Simulation summary

[HSE06 hybrid DFT] alpha-Al2O3 (space group R-3c), interstitial H, net spin 0 μB at charge +1 and 1 μB at charge 0 (remark: one charge is never the lowest (negative U); other motions may carry the capture; one vibration describes it poorly; from an extrapolated curve; such barriers missed their lab check, and real ones can be far lower): Marcus activation energy for hole capture by the defect in charge state 0 = 0.19 eV
[r2SCAN+rVV10] pristine rutile SnO2(110), etch step HCl(g) → Cl (on 1 Sn) + H (on 1 O) (HCl splitting its H-Cl bond, starting over Sn and O), 1.29 nm² surface cell (remark: sensitive to the slab's thickness): E_HOMO − E_vac of the slab before reaction = -7.83 eV, energy of the lowest unoccupied state of the initial slab, referenced to vacuum = -6.43 eV, Δμ_⊥ per cell (initial surface → adsorbed products, outward positive) = 0.00 e Å
[rev-vdW-DF2//r2SCAN+rVV10] Ru (0001), bare, reaction MoCl5 → MoCl5* (between the inhibitors) at a full inhibitor layer of butanethiol (bound by BuSH → C4H9S* + ½ H2; 5.7 per nm²), less one molecule per cell,, 1.57 nm² supercell (remark: not checked against measurements; the inhibitors move aside, over an unknown barrier): reaction energy from the separated reactants to the adsorbed products = -2.94 eV
[HSE06 hybrid DFT] β-gallium oxide, point defect Cu_Ga, charge 0, spin 1, on the Ga site with 6 O at a mean 2.00 Å, about Cs symmetry: total copper spin population = 1.10 electrons, total gallium spin population = 0.01 electrons, total oxygen spin population = 0.90 electrons
[PBE0-D3(BJ)//ωB97X-D3(BJ)] gaseous RuBr2(CO), name: dibromo(carbonyl)ruthenium (remark: not checked against measurements; a ground state's spin is unsure): adiabatic ionization energy = 8.90 eV
[PBEsol + non-self-consistent spin-orbit coupling on rescaled r2SCAN geometries] MoP (molybdenum phosphide) (space group P-6m2), unsupported (0001) film with a thickness of 0.48 nm, made, conduction along [1-100] at 300 K, 3 layers of atoms, each face ending in phosphorus (remark: not checked against measurements; a lower magnetic state may have been missed): Sharvin conductance per unit width with E_F shifted by -0.2 eV = 7.81 G₀/nm, Sharvin conductance per unit width with E_F shifted by -0.1 eV = 7.26 G₀/nm, Sharvin conductance per unit width with E_F shifted by +0.1 eV = 7.84 G₀/nm, Sharvin conductance per unit width with E_F shifted by +0.2 eV = 7.29 G₀/nm
[LDA on rescaled PBEsol geometries] Co (cobalt) (space group P6_3/mmc), [1-100]-oriented open step edge on the (0001) face, non-reconstructed (11-26) vicinal with single-height steps separating terraces of width 3.7 Å, per-step average over the alternating pair (remark: the same calculation in r2SCAN+rVV10 missed its lab check): formation energy per step-edge period = 971 meV, step line energy = 230.8 meV/Å
[ωB97M-V//ωB97X-D3(BJ)] gaseous AlMe2(SMe), name: (methanethiolato)dimethylaluminium (remark: not checked against measurements): vertical ionization energy = 9.02 eV, adiabatic ionization energy = 8.56 eV, adiabatic EA = 0.03 eV, E(neutral) − E(anion) at the anion's equilibrium geometry = 0.89 eV
[DD-r2SCAN] monoclinic ZrO2 (space group P21/c), S on O's site, on the O site with 3 Zr neighbours at a mean 2.09 Å, net spin 0 μB at charge +6 and 1 μB at charge +5, in a metastable form at charge +6 (remark: it has rearranged away from the named sites; one charge is never the lowest (negative U); an unsure charge correction; other motions may carry the capture; the carrier moves to other atoms on the way, and a lower barrier may exist; one vibration describes it poorly; such barriers missed their lab check, and real ones can be far lower): Marcus barrier for electron capture in charge state +6 = 0.06 eV
[HSE06 hybrid DFT] β-Si3N4 (space group P63/m), vacancy of N next to interstitial H, charge +1, spin 1/2, on the N site with 3 Si at a mean 1.73 Å, about Cs symmetry, nucleus: N with 3 Si at 1.70 to 1.73 Å, 4.67 Å from the atom with the most spin (remark: this charge is never the stable one): nitrogen-14 hyperfine interaction tensor eigenvalue closest to zero = 9.61 MHz, ¹⁴N principal hyperfine coupling constant (middle by magnitude) = 9.77 MHz, largest-magnitude principal value of the ¹⁴N hyperfine tensor = 15.2 MHz, core-polarization correction to the ¹⁴N Fermi-contact hyperfine coupling = -1.57 MHz
[r2SCAN-D4//ωB97X-D3(BJ)] the gas-phase dissociative ionization e⁻ + GaCl2(NMe2) → GaCl(NMe2)⁺ + Cl + 2 e⁻ (remark: not checked against measurements): reaction threshold energy from thermochemistry at 0 K = 11.63 eV
[transition-state theory on ωB97M-V//r2SCAN+rVV10] a-SiO2 (4.1 OH/nm²), reaction O-H* + Ru(EtCp)2 → O-Ru(EtCp)* + EtCpH (Ru(EtCp)2 = bis(ethylcyclopentadienyl)ruthenium) at a full inhibitor layer of acetylacetone (enol) (bound by Hacac → C5H7O2* + H*; 0.7 per nm²), supercell area 1.45 nm², p_gas = 10 Pa (remark: not checked against measurements; one patch of a glass that a learned potential made; the slab has a lower form; with estimated vibrations): Arrhenius activation energy for reaction from the adsorbed state (250 °C) = 2.26 eV, log10(k/s⁻¹) from the adsorbed state at 250 °C = -10.7, decadic logarithm of the reverse reaction rate constant, k in s⁻¹, at 250 °C = 1.5, E_a,des of the gaseous product at 250 °C (Arrhenius) = 1.89 eV, log10 of the desorption rate constant of the gaseous product in s⁻¹ at 250 °C = -0.5, base-10 logarithm of the per-site forward rate in s⁻¹ at 250 °C, assuming no reverse reaction = -15.1
[PBEsol on HSE06 geometries] monoclinic hafnium oxide, (F_O + V_O) complex, charge -2, spin 1/2, on the O site with 4 Hf at a mean 2.20 Å and the O site with 3 Hf at a mean 2.08 Å, about C1 symmetry, nucleus: O with 3 Hf at 2.02 to 2.11 Å, 3.63 Å from the atom with the most spin: ¹⁷O isotropic hyperfine coupling constant = -4.58 MHz, ¹⁷O dipolar hyperfine coupling T (A∥ = a_iso + 2T) = -1.34 MHz, ¹⁷O NQCC = 0.74 MHz, integrated spin magnetization in the atom's Voronoi volume = 0.035 electrons
[r2SCAN-D4/SMD//B3LYP-D4] aqueous cleavage of the Si-F bond of Si(OH)3-F by water (helped by F⁻), 3 additional explicit H₂O, etchant at 1 mol L⁻¹, associative reaction path (remark: this method missed its lab check): relative Gibbs energy of the pre-reactive complex (25 °C, separated reactants as zero) = -8.5 kJ/mol, free energy of the Si–O bond-forming transition state TS1 relative to the isolated reactants at 25 °C = 27.1 kJ/mol, ΔG(INT1, adduct) at 25 °C relative to separated reactants = 22.6 kJ/mol, ΔG(separated reactants → adduct Int2) at 25 °C = 29.0 kJ/mol, Gibbs energy ΔG at 25 °C of transition state 3 (silicon–fluorine bond cleavage accompanied by hydrogen transfer) referenced to infinitely separated reactants = 45.2 kJ/mol, Gibbs free energy of the product complex relative to the separated reactants at 25 °C = 5.8 kJ/mol
[r2SCAN+rVV10] zb-Al0.67Sc0.33N:Y with Y on 16.7% of cation sites, zero pressure, one Al24Sc16Y8N48 SQS (remark: not checked against measurements): a-axis lattice parameter = 4.674 Å
[PBE0-D3(BJ)//ωB97X-D3(BJ)] gaseous NbO(OH), name: hydroxooxoniobium (remark: not checked against measurements): vertical ionization energy = 7.52 eV, adiabatic ionization energy = 7.35 eV, vertical electron affinity = 0.85 eV
[r2SCAN-D4/SMD//B3LYP-D4] HF2⁻-induced cleavage in water of the Si-Si bond in the SiH-Si dimer of a silicon cluster model (a nine-atom Si(100) cage plus H caps), 3 additional explicit H₂O, etchant at 1 mol L⁻¹, associative reaction path (remark: this method missed its lab check; the change with temperature is unreliable): common logarithm of the transition-state theory (TST) rate per bond per second in 1 molar etchant at 80 °C = 0.2
[r2SCAN+rVV10//rev-vdW-DF2] the reaction CoCp2(g) + 47/14 Al(CH3)3(g) → CoAl(s) + 33/14 Al(CH3)2Cp(g) + 25/7 CH4(g) (remark: this method missed its lab check, putting depositions too far uphill): E_elec(products) − E_elec(reactants) = -3.62 eV, ΔG at 200 °C with each gas at 1 bar = -3.79 eV, ΔG at 300 °C with each gas at 1 bar = -3.85 eV, ΔG at 400 °C with each gas at 1 bar = -3.90 eV
[r2SCAN+rVV10] O-doped wurtzite Al0.67Sc0.33N with O on 12.5% of anion sites and charge-compensating vacancies on 4.17% of cation sites, zero stress, one Al30Sc16N42O6 special quasirandom structure (SQS), single-domain (remark: not checked against measurements): piezoelectric coefficient e33 = 2.47 C/m², piezoelectric coefficient e31 = -0.63 C/m², piezoelectric coefficient e15 = -0.22 C/m², e31,f = -2.17 C/m²
[r2SCAN-D4//ωB97X-D3(BJ)] the gas-phase ion-pair formation e⁻ + CuClBr → CuCl⁺ + Br⁻ + e⁻ (remark: not checked against measurements): reaction threshold energy from thermochemistry at 0 K = 9.29 eV
[HSE06 hybrid DFT] HfZrO4 (HZO) (space group Pc), point defect La_Zr, polar orthorhombic phase, Hf and Zr in alternate (001) planes, charge +2, spin 3/2, about C1 symmetry, nucleus: O with 2 Zr at 2.16 to 2.20 Å, 1 Hf at 2.25 Å and 1 O at 2.30 Å, with the most spin (remark: a lower, rearranged state exists; the ground state is unsure; the defect's images may have set the spin's place): ¹⁷O isotropic hyperfine coupling constant = -19.1 MHz, ¹⁷O dipolar hyperfine coupling T (A∥ = a_iso + 2T) = -31.8 MHz, ¹⁷O NQCC = -9.46 MHz, EFG asymmetry parameter η = 0.07, integrated spin magnetization in the atom's Voronoi volume = 0.620 electrons, site-projected net spin of s character (PAW sphere) = 0.011 electrons
[r2SCAN-D4/SMD//B3LYP-D4] aqueous-phase Si–N bond scission by HF + H3O⁺ in the SiCN model cluster Si(NH2)3-NHSi(CH3)3, microsolvated by 3 additional H2O, c(preassociated etchant) = 1 mol/L, associative path (remark: this method missed its lab check): relative Gibbs energy of the pre-reactive complex (25 °C, separated reactants as zero) = -52.7 kJ/mol, free energy of the Si–F bond-forming transition state TS1 relative to the isolated reactants at 25 °C = -28.4 kJ/mol, ΔG(INT1, adduct) at 25 °C relative to separated reactants = -116.5 kJ/mol, Gibbs energy at 25 °C of the second transition state, where the silicon–oxygen bond forms, referenced to infinitely separated reactants = -64.4 kJ/mol, ΔG(separated reactants → adduct Int2) at 25 °C = -92.4 kJ/mol, G(TS3, 2 H transfers) − ΣG(isolated reactants) at 25 °C = -88.5 kJ/mol
[CCSD(T)//ωB97X-D3(BJ)] dipolar dissociation (DD) channel e⁻ + LuBr3 → Br⁻ + [LuBr2]⁺ + e⁻ (gas phase) (remark: not checked against measurements): reaction threshold energy from thermochemistry at 0 K = 8.16 eV
[HISS + transition-state theory with a kT/h prefactor] Si dangling bond (backed by two Si and one O) near the interface of SiO2 on Si(001) (model 3), 0.7 Å into the Si from interface 2, total charge +1, reaction: Si-H + H on an anion → bare Si + H2 (remark: one path at one site in one model; the H2 is bound to the site; the same calculation in HSE06 missed its lab check): log10(k_f/s⁻¹) with zero-point energy correction at 125 °C = 10.8, log10(k_f/s⁻¹) with zero-point energy correction at 400 °C = 11.9